DFT results

According to TASK on r²SCAN geometries, MgZnO2 (Pmc21) with 12.5% of the Zn sites occupied by Mo (2.6×10²¹ cm⁻³) (ordered alloy, neutral dopants (periodic supercell), pristine r2SCAN lattice, site symmetry Cs, spin-orbit coupling excluded) (remark: not checked against measurements; the host is distorted throughout the cell; another form is close in energy, and other methods may prefer it; the valence band edge is ill-defined) has a calculated mean energy of the second-lowest majority-spin impurity band in the gap (above the valence band edge) of 2.19 eV, a calculated bottom of the second-lowest majority-spin impurity band in the gap (above the valence band edge) of 2.14 eV, a calculated top of the second-lowest majority-spin impurity band in the gap (above the valence band edge) of 2.25 eV, a filling of the second-lowest majority-spin impurity band in the gap of 100 %, a share on Mo of the second-lowest majority-spin impurity band in the gap of 69 % and a share on Mo's neighbors of the second-lowest majority-spin impurity band in the gap of 15 %.
At the HSE06 on r²SCAN geometries level, O-doped AlSb (F-43m, 6.25% of Sb sites substituted, 1.1×10²¹ cm⁻³) (neutral dopants repeated periodically, r2SCAN-rVV10 lattice constants of the undoped host, site symmetry 3m, SOC neglected) (remark: not checked against measurements) shows a calculated mean energy of the second-lowest majority-spin impurity band in the gap (above the valence band edge) of 1.67 eV, a calculated bottom of the second-lowest majority-spin impurity band in the gap (above the valence band edge) of 1.57 eV, a calculated top of the second-lowest majority-spin impurity band in the gap (above the valence band edge) of 1.82 eV, a filling of the second-lowest majority-spin impurity band in the gap of 0.0 %, a share on O of the second-lowest majority-spin impurity band in the gap of 4 % and a share on O's neighbors of the second-lowest majority-spin impurity band in the gap of 29 %.
At the LAK on r²SCAN geometries level, SiGe:Mn (F-43m, N_Mn = 3.7×10²⁰ cm⁻³, 1.56% of Ge sites) (non-SOC calculation, ordered alloy host at its undoped r2SCAN lattice constants, periodic neutral impurity array) (remark: not checked against measurements; its carriers are neither clearly free nor bound; the valence band edge is ill-defined) shows a calculated mean energy of the second-lowest majority-spin impurity band in the gap (above the valence band edge) of 0.39 eV, a calculated bottom of the second-lowest majority-spin impurity band in the gap (above the valence band edge) of 0.19 eV, a calculated top of the second-lowest majority-spin impurity band in the gap (above the valence band edge) of 0.58 eV, a filling of the second-lowest majority-spin impurity band in the gap of 5 %, a share on Mn of the second-lowest majority-spin impurity band in the gap of 25 % and a share on Mn's neighbors of the second-lowest majority-spin impurity band in the gap of 23 %.